{"compound": "LaCrSbO₆", "space_group": "Cc, No. 9", "system": "at 600 K", "method": "r²SCAN+U", "median free path (heat carriers) [nm]": 9.1, "median speed (heat carriers) [km/s]": 2.9, "median lifetime (heat carriers) [ps]": 3.4}
{"compound": "Ga₂CrSbO₈", "space_group": "Cmmm, No. 65", "system": "at 600 K", "method": "r²SCAN+U", "median free path (heat carriers) [nm]": 11, "median speed (heat carriers) [km/s]": 3.9, "median lifetime (heat carriers) [ps]": 2.2}
{"compound": "BaCuSi₂P₃", "space_group": "P2₁/m, No. 11", "system": "at 600 K", "method": "DFT (r2SCAN)", "median free path (heat carriers) [nm]": 4.9, "median speed (heat carriers) [km/s]": 2.0, "median lifetime (heat carriers) [ps]": 3.1}
{"compound": "CeBS₃", "space_group": "Pna2₁, No. 33", "system": "at 300 K", "method": "DFT (r2SCAN)", "median free path (heat carriers) [nm]": 27, "median speed (heat carriers) [km/s]": 2.5, "median lifetime (heat carriers) [ps]": 9.4}
{"compound": "defect chalcopyrite MnGa₂S₄", "system": "at 300 K", "method": "DFT (r2SCAN)", "median free path (heat carriers) [nm]": 120, "median speed (heat carriers) [km/s]": 2.7, "median lifetime (heat carriers) [ps]": 41}
{"compound": "2H-AgFeO₂", "space_group": "P6₃/mmc, No. 194", "system": "at 300 K", "method": "r²SCAN+U", "median free path (heat carriers) [nm]": 56, "median speed (heat carriers) [km/s]": 3.6, "median lifetime (heat carriers) [ps]": 14}
{"compound": "KBiW₂O₈", "space_group": "C2/c, No. 15", "system": "at 300 K", "method": "DFT (r2SCAN)", "median free path (heat carriers) [nm]": 3.1, "median speed (heat carriers) [km/s]": 1.8, "median lifetime (heat carriers) [ps]": 2.4}
{"compound": "Be₂SnGeP₄", "space_group": "I4̄, No. 82", "system": "at 600 K", "method": "DFT (r2SCAN)", "median free path (heat carriers) [nm]": 160, "median speed (heat carriers) [km/s]": 3.3, "median lifetime (heat carriers) [ps]": 49}
{"compound": "MnPtSe₄", "space_group": "C2/m, No. 12", "system": "at 600 K", "method": "r²SCAN+rVV10", "median free path (heat carriers) [nm]": 26, "median speed (heat carriers) [km/s]": 2.1, "median lifetime (heat carriers) [ps]": 11}
{"compound": "HfB12", "space_group": "Fm-3m", "system": "at 300 K", "method": "DFT (r2SCAN)", "median free path (heat carriers) [nm]": 4.7, "median speed (heat carriers) [km/s]": 4.6, "median lifetime (heat carriers) [ps]": 0.78}
{"compound": "perovskite SmCrO₃", "system": "at 600 K", "method": "r²SCAN+U", "median free path (heat carriers) [nm]": 42, "median speed (heat carriers) [km/s]": 3.2, "median lifetime (heat carriers) [ps]": 11}
{"compound": "MgGaAlTeSe₃", "space_group": "P1, No. 1", "system": "at 300 K", "method": "r²SCAN+rVV10", "median free path (heat carriers) [nm]": 92, "median speed (heat carriers) [km/s]": 2.2, "median lifetime (heat carriers) [ps]": 39}